DFT results

At the r2SCAN+rVV10 level, NbSe3Sn2Te3 [P3m1] shows a theoretical band gap of 0.00 eV.
At the PET-OMAD-S (machine-learned potential) level, HfO6Sr2Zr [Fm-3m] (at a pressure of 5 GPa) shows a V/N of 13.5 Å^3/atom.
According to PET-OMat-S (machine-learned potential), Ta2V3CN4 [Amm2] has a V/N of 9.7 Å^3/atom.
According to DFT (PBEsol), InGaCuO4 [R3m] (+1% uniaxial strain along [0001]) has a lattice parameter a of 3.369 angstrom, a cell parameter along the c axis of 24.80 angstrom, a density ρ of 6.378 g/cc, a nearest-neighbor distance averaged over all atoms of 1.979 angstrom, a minimum first-shell coordination distance d_min of In of 2.177 angstrom and a longest In–X distance (X = first-shell neighbor) of 2.242 angstrom.
According to DFT (PBEsol), CdMg2S4Zn [Cm] (remark: doubtful: it includes the strain energy of another functional's geometry) has a ΔEf of -1.05 eV/atom.
At the DFT (PBE) level, zinc metastannate [P2/c] shows a minimum pair distance r_min around Sn sites of 1.978 angstrom.
According to r2SCAN meta-GGA, La5O9Y [P3m1] (+6.75% [0001]/[1-100] shear strain) has a theoretical band gap of 4.18 eV.
At the LAK level, Rb2Pd3Te4 [Fddd] (on the lattice of Rb2Pd3Se4) (remark: doubtful: the gap is so narrow that the bands may be inverted) shows a conduction-band effective mass of 0.50 m₀.